PET-MAD, in a cluster expansion on structures that the potential relaxed and DFT didn't predicts that Mo₃W₂Mg₃N₁₀ in R3m (pair: Mo W) has an ordering energy from an MLIP-based cluster expansion of 6 meV/atom. PET-MAD, in a cluster expansion on structures that the potential relaxed and DFT didn't predicts that ZrSnO4 in Cmmm (pair: Sn Zr) has an ordering energy from an MLIP-based cluster expansion of 4 meV/atom.